compound & space group & case & theory & remark & result \\
\hline
monoclinic CaYAgS$_{3}$(010) surface & #11 & film 7.8 angstroms in thickness & HSE & - & calculated smallest direct gap 2.943 eV \\
orthorhombic ordered AgCl$_{0.5}$Br$_{0.5}$(010) surface & #42 & film 5.9 angstroms in thickness & PBEsol+D3(BJ) & - & calculated band gap 1.89 eV \\
tetragonal SrPdAuSi$_{2}$ & #119 & substitutional indium on the silicon site (InSi), substituted fraction x = 1/10 & HSE & - & density of states within about 0.4 eV of the Fermi level 0.343 states/eV per atom \\
orthorhombic Cu$_{2}$HgGeS$_{2}$Te$_{2}$(110) surface & #42 & film 5.8 angstroms in thickness & GGA-PBEsol & - & ionization energy 5.53 eV \\
monoclinic Pd$_{5}$Au(010) surface & #12 & film 4.1 angstroms in thickness & GGA-PBEsol & - & work function 4.71 eV \\
orthorhombic MgHgZn$_{6}$S$_{4}$Se$_{4}$ & #42 & - & LDA & - & mean electron effective mass 0.10 m_e \\
orthorhombic BaCa$_{2}$Ti$_{3}$F$_{18}$ & #71 & - & BEEF-vdW & doubtful: it includes the strain energy of another functional's geometry & energy of mixing from BaTiF6 and CaTiF6 in the Fm-3m structure 16.07 meV/atom \\
cubic double perovskite Ba$_{2}$UZnO$_{6}$ & - & neutral oxygen vacancy defect (VO), cell size N$_{atoms}$ = 40 & GGA-PBEsol & doubtful & largest spin moment on one atom 0.547 μB \\
trigonal Nb$_{2}$Pt$_{2}$S$_{7}$Br & #156 & middle impurity pair & HSE06+D3(BJ) & doubtful: it includes the strain energy of another functional's geometry & interaction energy of the pair (negative for attraction) 1.105 eV \\
SrYCuS3 & Cmcm & Sc substituting for Y, 1 in 6 & GGA-PBEsol & - & calculated widest gap near the Fermi level 1.063 eV; calculated gap between filled and empty levels 1.063 eV \\
orthorhombic BaAg$_{2}$VS$_{4}$ & #23 & - & GGA-PBEsol & - & bulk modulus 46 GPa \\
spinel ZnGa$_{2}$O$_{4}$ & - & substitutional vanadium on the zinc site, substituted fraction x = 1/4 & GGA-PBEsol & - & substitution energy 0.98 eV \\
CoPt$_{3}$Ni$_{3}$ & - & (010) thin film, ~7 Å thick, indexed on the ordered crystal's axes & BLYP & - & work function 4.64 eV \\
hexagonal Sc$_{2}$PBi & #194 & substitutional tin on the bismuth site (SnBi), substituted fraction x = 1/8 & PET-OMat-S (machine-learned potential) & - & substitution energy 0.02 eV \\
rhombohedral Co$_{2}$Pd$_{2}$Ni$_{3}$(11$\bar{2}$0) surface & #160 & film 5.1 angstroms in thickness & GGA-PBEsol & - & spin polarisation near the Fermi level -74.30 %; largest spin moment on one atom 2.024 μB \\
tetragonal BaZn$_{2}$AlGe(100) surface & #107 & film 11.1 angstroms in thickness & HISS+SOC & - & calculated band gap 0.00 eV \\
orthorhombic ordered In$_{0.6}$Ga$_{0.4}$P & #44 & - & PET-MAD-S 1.6 (machine-learned potential) & - & bulk modulus 70 GPa \\
tetragonal WFe$_{2}$Al & #123 & substitutional tin on the aluminum site (SnAl), substituted fraction x = 1/8 & r²SCAN & doubtful: the cells may be in different spin or electronic states, so their differences needn't come from the stated change & density of states within about 0.4 eV of the Fermi level 0.693 states/eV per atom \\
tetragonal ZnInAlTe$_{4}$ & #82 & substitutional zirconium on the indium site (ZrIn), substituted fraction x = 1/5 & HSE & - & calculated widest gap near the Fermi level 1.132 eV; calculated gap between filled and empty levels 0.947 eV; net spin moment of the cell 1 μB; largest spin moment on one atom 0.603 μB \\
cubic Cu$_{3}$N & - & substitutional antimony on the copper site (SbCu), substituted fraction x = 1/24 & r²SCAN & doubtful & substitution energy 1.59 eV \\
orthorhombic Ni$_{4}$Cu$_{2}$Ag & #38 & - & MACE-MPA-0 (machine-learned potential) & - & bulk modulus 154 GPa \\
Th5Pb3 & P63/mcm & - & HSE & - & density of states within about 0.4 eV of the Fermi level 0.542 states/eV per atom \\
rhombohedral Sc$_{3}$HfPd$_{4}$(11$\bar{2}$0) surface & #166 & film 9.3 angstroms in thickness & HSE & - & density of states within about 0.2 eV of the Fermi level 0.517 states/eV per atom \\
monoclinic MnOF$_{2}$(010) surface & #14 & film 9.8 angstroms in thickness & r²SCAN & - & ionization energy 6.33 eV \\
SrPt2Cd4 & P42/mnm & Ni substituting for Pt, 1 in 8 & GGA-PBEsol & - & density of states within about 0.4 eV of the Fermi level 0.381 states/eV per atom \\
orthorhombic TlMnCl$_{3}$(001) surface & #62 & film 7.2 angstroms in thickness & SevenNet-l3i5 (machine-learned potential) & - & surface energy 0.10 J/m2 \\
tetragonal MnFe$_{4}$Al$_{3}$(110) surface & #123 & film 7.9 angstroms in thickness & r²SCAN & doubtful & surface energy 1.36 J/m2 \\
Sc4Rh2CoPd & R-3m & (10-10) surface, 6.5 Å film & LDA & - & density of states within about 0.2 eV of the Fermi level 0.694 states/eV per atom \\
tetragonal Fe$_{2}$Co$_{2}$Pd(101) surface & #139 & film 10.9 angstroms in thickness & GGA-PBEsol & - & net magnetic moment 1.84 μB/atom \\
CsCl-type RuAl & - & substitutional rhenium on the ruthenium site (ReRu), substituted fraction x = 1/16 & HSE & - & density of states within about 0.4 eV of the Fermi level 0.489 states/eV per atom \\
rhombohedral FeAlF$_{6}$ & #148 & neutral antisite iron on the aluminum sublattice (FeAl), cell size N$_{atoms}$ = 32 & mBEEF & - & net spin moment of the cell 25 μB; largest spin moment on one atom 4.347 μB \\
Rb2NbCl6 & Fm-3m & Bi substituting for Nb, 1 in 4 & r2SCAN+SOC & doubtful: the average over energy may be far from the value at the Fermi level itself, and can even change the other way & density of states within about 0.4 eV of the Fermi level 0.605 states/eV per atom \\